DFT results

Crystal; Space group; Theory; Density of states within about 0.4 eV of the Fermi energy [states/eV per atom]
Y2Ir4GaGe3; P-4m2, No. 115; r2SCAN meta-GGA; 0.487